First-principles data

| Formula | System | Functional | Remark | Result |
|---|---|---|---|---|
| N₂* dissociation to 2 N* on Si-terminated tetragonal MoSi₂(112) in the presence of preadsorbed nitrogen (9.7 atoms/nm²) | supercell area of 1.24 nm² | harmonic transition-state theory on r²SCAN+rVV10//rev-vdW-DF2 | the same calculation in rev-vdW-DF2 missed its lab check on clean surfaces' barriers; the surface itself rearranges; the layer rearranges into a lower form than its reference; the layer has a lower arrangement that the search missed; may include a further rebuilding of the surface | log10 of the backward rate constant in s⁻¹ (300 °C, per site at unit coverages) -1.1 |
| surface reaction O₃_ads → O₂_ads + O_ads on Ru(0001) with 9.8 × 10¹⁴ cm⁻² of preadsorbed O | supercell area of 1.02 nm² | harmonic transition-state theory on r²SCAN+rVV10//rev-vdW-DF2 | the same calculation in rev-vdW-DF2 missed its lab check on clean surfaces' barriers; no saddle was found on the path | log10 of the backward rate constant in s⁻¹ (300 °C, per site at unit coverages) -6.6; log10 of the reaction probability per collision from the gas (300 °C, if the layer doesn't block it) 0.0 |
| MoO₂(C₂H₄)I* dissociation into MoO₂I* and C₂H₄* on Mo(110) | - | harmonic transition-state theory on optB88-vdW//rev-vdW-DF2 | the same calculation in rev-vdW-DF2 missed its lab check on barriers; a bond is so stretched that an adsorbate may be little more than its pieces | log10 of the backward rate constant in s⁻¹ (300 °C, per site at unit coverages) 3.3 |
| the reaction CH2CH2I* → CH2CHI* + H* on Rh(111) | - | harmonic transition-state theory on r²SCAN+rVV10//rev-vdW-DF2 | the same calculation in rev-vdW-DF2 missed its lab check on barriers; only an estimate, as no saddle converged; the slab's lower magnetic state isn't used; a reactant or product has no intact minimum | log10 of the backward rate constant in s⁻¹ (300 °C, per site at unit coverages) 8.0 |
| surface decomposition of TaCl₃* to TaCl₂* + Cl* on the Si termination of TaSi₂(101̄2) | - | harmonic transition-state theory on r²SCAN+rVV10//rev-vdW-DF2 | the same calculation in rev-vdW-DF2 missed its lab check on barriers; the saddle is mainly another motion than the bond's breaking | log10 of the backward rate constant in s⁻¹ (300 °C, per site at unit coverages) 7.3; log10 of the reaction probability per collision from the gas (300 °C) 0.0 |
| elementary step *Si₂H₆ → *SiH₃SiH₂ + *H on Si-terminated C54-TiSi₂(111) in the presence of 3.7 preadsorbed N(CH₃)₂ per nm² | supercell area of 1.36 nm² | harmonic transition-state theory on rev-vdW-DF2 | this method missed its lab check on clean surfaces' barriers; the layer rearranges into a higher form than its reference, and a lower one may exist; the barrier may be far too high, as the top wasn't joined to the reactant; no saddle, as the path falls straight to the products | log10 of the backward rate constant in s⁻¹ (300 °C, per site at unit coverages) 3.0; log10 of the reaction probability per collision from the gas (300 °C, if the layer doesn't block it) -8.3 |
| CH₄(ads) → CH₃(ads) + H(ads) on Al-terminated γ-TiAl(110) | - | harmonic transition-state theory on RPBE//rev-vdW-DF2 | a lower minimum than the products' lies just after the saddle | log10 of the backward rate constant in s⁻¹ (300 °C, per site at unit coverages) 0.3 |
| reaction of adsorbed NH with adsorbed O to give adsorbed OH and adsorbed N on the Si-terminated (111) surface of CoSi₂ | - | harmonic transition-state theory on rev-vdW-DF2 | this method missed its lab check on barriers; the surface itself rearranges | log10 of the backward rate constant in s⁻¹ (300 °C, per site at unit coverages) 10.8 |
| the reaction Co(CO)4* → Co(CO)3* + CO* on Co/Si-terminated CoSi(100) | - | harmonic transition-state theory on RPBE//rev-vdW-DF2 | it probably has a faster way to split; no saddle was found on the path; a reactant or product has no intact minimum | log10 of the backward rate constant in s⁻¹ (300 °C, per site at unit coverages) -1.4 |